DFT results

We ran HSE06 on ordered In2.5Al0.5BN4 in P3m1, No. 156 (at a pressure of 3 GPa) and found that its theoretical band gap is 0.85 eV.

When orthorhombic NiSi in Pnma, No. 62 (shear strain of +1.8% between the [001] and [100] directions) is calculated with OFR2, the theoretical band gap is 0.00 eV. In experiments on unstrained NiSi (Pnma), the band gap is 0 eV (metallic, no gap).

We ran rev-vdW-DF2 on MgO10 in P4/mmm, No. 123 and found that its theoretical band gap is 0.00 eV.

We ran r2SCAN+rVV10 on SrCaCuO2F2 in Cmcm and found that its theoretical band gap is 0.00 eV.

We ran DD-RSH-CAM on ClN in P-1, No. 2 and found that its theoretical band gap is 7.44 eV.

When B4CCl6O in R3m, No. 160 (at a pressure of 1 GPa) is calculated with HSE06+D3, the theoretical band gap is 5.34 eV.

When As2BaO8Ti in P-3, No. 147 (ε_biax = +1.5% in the (0001) plane) is calculated with HSE06, the theoretical band gap is 4.58 eV.

We ran LDA (VWN) on MgRh6Pt in C2/m and found that its theoretical band gap is 0.00 eV.

When rocksalt CdO (ε = -4.5% along [001], all other strain components zero) is calculated with PBEsol, the theoretical band gap is 0.00 eV. In experiments on unstrained CdO (Fm-3m), the optical gap is 2.1 eV (mostly optical data, may exceed electronic gap).

We ran vdW-DF3-opt1 on Ca3Cu7MgZn in R3m and found that its theoretical band gap is 0.00 eV.

We ran HSE03 on LaIrPtSi2 in P4/nmm and found that its theoretical band gap is 0.00 eV.

When L12 Al3Ti in Pm-3m, No. 221 (uniaxial strain ∥ [110]: -3%) is calculated with HSE06, the theoretical band gap is 0.00 eV. As measured, unstrained Al3Ti (phase not stated) has a band gap of 0 eV (metallic, no gap).

We ran mBEEF on Ag2InBiI6 in R3 (on the lattice of K2InBiI6) and found that its theoretical band gap is 2.03 eV.

We ran HSE06 on Fe4N3 in I4/mmm (spins alternating (100) planes) and found that its theoretical band gap is 0.00 eV.

We ran LDA on C5H4F2OS2 in C2/c, No. 15 and found that its theoretical band gap is 3.29 eV.

We ran r2SCAN on TiMo2Si3C6 in P3m1 and found that its theoretical band gap is 0.00 eV.

We ran B1WC on ordered Mg0.5Zn0.5S0.75Se0.25 in Cmm2, No. 35 and found that its theoretical band gap is 3.36 eV.

When Fe2Co2Pd3 in R3m (+2.4% biaxial strain in the (0001) plane, other dimensions held) is calculated with HSE06, the theoretical band gap is 0.00 eV.

When C16H4Cl4N4 in P-1, No. 2 (at a pressure of 4 GPa) is calculated with DSH, the theoretical band gap is 2.77 eV.

When S2Se4TaTe2W3 in P3m1, No. 156 (P3m1-ordered, unlike-pair fraction 4%) is calculated with rev-vdW-DF2, the theoretical band gap is 0.00 eV.

We ran PBEsol+SOC on In2LuMgPd4 in R-3m, No. 166 and found that its theoretical band gap is 0.00 eV.

We ran HSE06+D3(BJ) on S2Se in Pa-3, No. 205 and found that its theoretical band gap is 0.00 eV.

When ordered Bi2Se0.5S0.5Te2 in Pm, No. 6 is calculated with r2SCAN+rVV10, the theoretical band gap is 0.76 eV.

When CsO2Tm in R-3m, No. 166 (at the lattice parameters of RbTmO2) is calculated with HSE06, the theoretical band gap is 0.00 eV.